Calculated properties

compound & space group & functional & remark & result \\
\hline
Li2RbCsSe2 & #99 & AM05 & without LO-TO splitting & top zone-centre optical mode 347 cm^-1 \\
In3ZnSbTe4 & #1 & r2SCAN & - & formation energy from the elements -0.44 eV atom⁻¹ \\